Calculated properties

1. H2PO4⁻-assisted hydrolysis of the Si–N bond in Si(NHSiH3)3-NH2 (a silicon nitride cluster model) in aqueous solution, 3 additional explicit waters, etchant concentration 1 mol/L, associative mechanism, alternative to the lowest-energy path located: r2SCAN-D4/SMD//B3LYP-D4 (remark: this method missed its lab check; ωB97M-V's Si-N barriers are far below those from measured etch rates) ΔG‡ at 25 °C (maximum rise in G from the reactants or any prior minimum) 63.1 kJ mol⁻¹
2. HF-induced splitting of Zr(OH)2F-OZr(OH)3 (ZrO2 model cluster) at its Zr–O bond under aqueous conditions, with 3 more explicit water molecules and 1 mol dm⁻³ etchant, entering group attaches to the metal first, not the most favourable route found: r2SCAN-D4/SMD//B3LYP-D4 (remark: this method missed its lab check; the metal has fewer neighbors than in many solids, so may react far more easily than its film; the metal may hold too few waters; ωB97M-V's barriers on metals are below measured ones; forms with a further bridge, which can be much lower, were left out) ΔG‡ at 25 °C (maximum rise in G from the reactants or any prior minimum) 43.8 kJ mol⁻¹
3. the aqueous oxidation of the Ge-Si bond of Ge(SiH3)(OH)2-SiH3 (a cluster model of SiGe) by HOCl, 3 further explicit waters, etchant at 1 mol/L, multistep oxidation: LC-ωPBE-D3(BJ)/SMD//B3LYP-D4 (remark: this method missed its lab check; ωB97M-V's barriers for Ge and SiGe are far above those from measured etch rates) ΔG‡ at 25 °C (maximum rise in G from the reactants or any prior minimum) 82.7 kJ mol⁻¹, lg(k/s⁻¹) per bond from Eyring theory at 25 °C and c(etchant) = 1 mol/L -1.7
4. hydrolytic Si–N scission by the acid H3O⁺(aq) in a Si(NH2)F2-N(SiH3)2 cluster representing silicon nitride, associative attack at 1 molar etchant, with 3 more water molecules included explicitly: LC-ωPBE-D3(BJ)/SMD//B3LYP-D4 (remark: this method missed its lab check; ωB97M-V's Si-N barriers are far below those from measured etch rates) ΔG‡ at 25 °C (maximum rise in G from the reactants or any prior minimum) 38.6 kJ mol⁻¹, lg(k/s⁻¹) per bond from Eyring theory at 25 °C and c(etchant) = 1 mol/L 6.0
5. the aqueous cleavage of the Si-O bond of Si(OH)3-OGe(OH)3 (a cluster model of SiGe's oxide) by F⁻, 3 further explicit waters, etchant at 1 mol/L, associative path: r2SCAN-D4/SMD//B3LYP-D4 (remark: this method missed its lab check) ΔG‡ at 25 °C (maximum rise in G from the reactants or any prior minimum) 49.7 kJ mol⁻¹, lg(k/s⁻¹) per bond from Eyring theory at 25 °C and c(etchant) = 1 mol/L 4.1
6. ethylenediamine-promoted aqueous Si-Si hydrolysis in Si(SiH3)(OH)2-SiH3 (Si cluster model), 3 additional explicit waters, etchant concentration 1 mol/L, associative mechanism, alternative to the lowest-energy path located: r2SCAN-D4/SMD//B3LYP-D4 (remark: this method missed its lab check) ΔG‡ at 25 °C (maximum rise in G from the reactants or any prior minimum) 53.6 kJ mol⁻¹
7. Si–O bond scission by water in the low-k SiOCH cluster model Si(OSiH3)2(CH3)–OSiH3 under aqueous conditions, 3 additional explicit water molecules, pure water, associative mechanism: PBE0-D3(BJ)/SMD//B3LYP-D4 (remark: this method missed its lab check) ΔG‡ at 25 °C (maximum rise in G from the reactants or any prior minimum) 110.1 kJ mol⁻¹, log10 k (Eyring, per bond, k in s⁻¹, 25 °C, pure water) -6.5
8. hydrolysis of the Ge–Si bond in the SiGe cluster model Ge(OH)2F-SiH3 by H2O in aqueous solution, alt. to lowest path found, associative mechanism, pure H₂O, 3 additional explicit H₂O: ωB97M-V/C-PCM//B3LYP-D4 (remark: this method missed its lab check; the vibrations don't confirm a saddle; ωB97M-V's barriers for Ge and SiGe are far above those from measured etch rates) ΔG‡ at 25 °C (maximum rise in G from the reactants or any prior minimum) 200.3 kJ mol⁻¹
9. aqueous cleavage of the Si-O bond of Si(OH)2-O in the ring Si(OH)2O(Si(OH)2O)3 (a cluster model of SiO2) by F⁻, associative attack at 1 molar etchant, with 3 more water molecules included explicitly: PBE0-D3(BJ)/SMD//B3LYP-D4 (remark: this method missed its lab check) ΔG‡ at 25 °C (maximum rise in G from the reactants or any prior minimum) 58.3 kJ mol⁻¹, lg(k/s⁻¹) per bond from Eyring theory at 25 °C and c(etchant) = 1 mol/L 2.6
10. the aqueous oxidation of the Ge-H bond of GeH(SiH3)F-H (a cluster model of SiGe) by HO2⁻, 3 further explicit waters, etchant at 1 mol/L, multistep oxidation: r2SCAN-D4/SMD//B3LYP-D4 (remark: this method missed its lab check; ωB97M-V's barriers for Ge and SiGe are far above those from measured etch rates) ΔG‡ at 25 °C (maximum rise in G from the reactants or any prior minimum) 69.6 kJ mol⁻¹, lg(k/s⁻¹) per bond from Eyring theory at 25 °C and c(etchant) = 1 mol/L 0.6
11. Si–C bond cleavage in Si(OH)3-CH2SiH3 (SiC or SiCO cluster model) via acid hydrolysis with H3O⁺ in water, 3 more waters included explicitly, 1 mol dm⁻³ etchant, proceeds dissociatively: r2SCAN-D4/SMD//B3LYP-D4 (remark: this method missed its lab check; probably too high, as the hydronium must stay beside the bond) ΔG‡ at 25 °C (maximum rise in G from the reactants or any prior minimum) 146.1 kJ mol⁻¹, lg(k/s⁻¹) per bond from Eyring theory at 25 °C and c(etchant) = 1 mol/L -12.8
12. cleavage of the Si–N bond of the silicon nitride cluster model Si(NH2)2(OH)-NH2 by H3PO4 in aqueous solution, associative attack at 1 molar etchant, with 3 more water molecules included explicitly: ωB97M-V/C-PCM//B3LYP-D4 (remark: this method missed its lab check; ωB97M-V's Si-N barriers are far below those from measured etch rates) ΔG‡ at 25 °C (maximum rise in G from the reactants or any prior minimum) 40.3 kJ mol⁻¹, lg(k/s⁻¹) per bond from Eyring theory at 25 °C and c(etchant) = 1 mol/L 5.7
13. Ge–H bond scission by OH⁻(aq) in the GeH(GeH3)2-H cluster model of germanium, 1 M etchant, +3 explicit H2O, direct reaction, no adduct formed: ωB97M-V/SMD//B3LYP-D4 (remark: this method missed its lab check; rough, as its top isn't a saddle; ωB97M-V's barriers for Ge and SiGe are far above those from measured etch rates) ΔG‡ at 25 °C (maximum rise in G from the reactants or any prior minimum) 121.4 kJ mol⁻¹, lg(k/s⁻¹) per bond from Eyring theory at 25 °C and c(etchant) = 1 mol/L -8.5, decimal logarithm of the second-order Eyring rate coefficient per bond in dm³ mol⁻¹ s⁻¹ at 25 °C and infinite dilution -8.5
14. the aqueous cleavage of the Ge-H bond of Ge(SiH3)F2-H (a cluster model of SiGe) by HF, 3 further explicit waters, etchant at 1 mol/L, associative path: ωB97M-V/SMD//B3LYP-D4 (remark: this method missed its lab check; ωB97M-V's barriers for Ge and SiGe are far above those from measured etch rates) ΔG‡ at 25 °C (maximum rise in G from the reactants or any prior minimum) 118.9 kJ mol⁻¹, lg(k/s⁻¹) per bond from Eyring theory at 25 °C and c(etchant) = 1 mol/L -8.0, decimal logarithm of the second-order Eyring rate coefficient per bond in dm³ mol⁻¹ s⁻¹ at 25 °C and infinite dilution -8.0
15. aqueous-phase scission of the Si-C linkage by HF with H3O⁺ in the Si(OSiH3)3-CH3 cluster representing a low-κ organosilicate dielectric, associative reaction path, 1 M etchant as a preformed complex, 3 added explicit waters: LC-ωPBE-D3(BJ)/SMD//B3LYP-D4 (remark: this method missed its lab check) ΔG‡ at 25 °C (maximum rise in G from the reactants or any prior minimum) 178.3 kJ mol⁻¹, per-bond log10 TST rate (rate in s⁻¹) for 1 M preassociated etchant at T = 25 °C -18.5
16. aqueous cleavage of the Si-O bond of SiH3-OSiH3 (a cluster model of hydrogen silsesquioxane) by water (helped by H3PO4), 3 additional explicit waters, etchant concentration 1 mol/L, associative mechanism, alternative to the lowest-energy path located: PBE0-D3(BJ)/SMD//B3LYP-D4 (remark: this method missed its lab check) ΔG‡ at 25 °C (maximum rise in G from the reactants or any prior minimum) 74.8 kJ mol⁻¹